Simulation summary

* monoclinic Cs3RbCd2Pb2 (Pm, no. 6), Pb-site In (site 2 of 2), 1 out of 8: HISS (remark: doubtful) theoretical widest gap near the Fermi level 0.446 eV, theoretical gap between filled and empty levels 0.446 eV
* monoclinic Y3Cu4Zn2(010) (C2/m, no. 12), d_slab = 8.5 Å: HSE06 work function 3.4 eV
* MgZrTiO5 (Cmc21), N substituting for O (site 5 of 5), 3.33% N: HSE06 (remark: doubtful: the cells may be in different spin or electronic states, so their differences needn't come from the stated change) theoretical widest gap near the Fermi level 2.259 eV, theoretical gap between filled and empty levels 2.259 eV
* orthorhombic Cd2SeTe (Pmc21, no. 26), Se-site Sb, 1 out of 8: PBEsol substitution energy 2.0 eV
* orthorhombic Ir3B2 (Fdd2, no. 43), neutral vacancy on the Ir sublattice (site 1 of 2), boron-rich, 30 atoms/cell: PET-OMAD-S (machine-learned potential) defect formation energy 1.6 eV
* cubic TiPdZn2(110) (F-43m, no. 216), d_slab = 8.6 Å: PET-MAD-S 1.6 (machine-learned potential) surface energy 1.6 J/m2
* Rh5CoAl4, (110) film, thickness ~8 Å, Ni replacing the outermost Al atoms: PBEsol work function 5.1 eV
* tetragonal Ta5VMo4(110) (P4/mmm, no. 123), d_slab = 9.0 Å: r2SCAN+SOC density of states within about 0.2 eV of the Fermi level 0.902 states/eV per atom